1. Ba2Y2Te3SeH2 in Fmmm: HSE06 hybrid DFT average distance d_avg from Te to the 2 nearest atoms 2.989 Å
2. Se8TeO3 in C2: rev-vdW-DF2 average distance d_avg from Te to the 2 nearest atoms 2.599 Å, average distance d_avg from O to the 2 nearest atoms 1.908 Å
3. Ge2SbTe3 in P21/m, monoclinic: r2SCAN+rVV10 average distance d_avg from Te to the 2 nearest atoms 2.753 Å
4. SrCaIn2Al2Te4Se4 in P2, monoclinic: HSE06 hybrid DFT average distance d_avg from Te to the 2 nearest atoms 2.711 Å, average distance d_avg from Se to the 2 nearest atoms 2.517 Å
5. SnGe2SiTe4S4 in P2, monoclinic: DFT (PBEsol) average distance d_avg from Te to the 2 nearest atoms 2.601 Å, average distance d_avg from S to the 2 nearest atoms 2.283 Å